{"compound": "rhombohedral gallium vanadium oxide (GaVO3)", "space_group": "R-3", "method": "r2SCAN+U", "incompressibility [GPa]": 229}
{"compound": "tetragonal lanthanum bismuth tin sulfide (LaBiSnS5)", "space_group": "I4/mmm", "method": "r2SCAN+rVV10", "remark": "without spin-orbit coupling", "computed bandgap energy [eV]": 0.10}